Computed values

According to HSE06, Cu at the Ag position (4-fold site) in Ag<sub>5</sub>CaF<sub>8</sub> (I-4) (substituted fraction x = 1/10) (remark: doubtful: the cells may be in different spin or electronic states, so their differences needn't come from the stated change) has an energy of substitution of -3.1 eV.
At the r2SCAN level, Ag at the In position (site 1 of 2) in In<sub>3</sub>Au<sub>4</sub>Sb (I4/mmm) (substituted fraction x = 1/12) shows an energy of substitution of 0.8 eV.